Calculated properties

a Ge dangling bond (backed by two Si and one Ge) with added NH2 near the interface of SiO2 on relaxed Si0.5Ge0.5(001) (in the Si0.5Ge0.5, 0.9 Å away from interface 1) was studied in TASK (remark: one site in one model; shallow levels aren't counted; a lower structure may be missing), where its q (E_VBM ≤ E_F ≤ E_CBM, Si0.5Ge0.5) equals 0.00 e.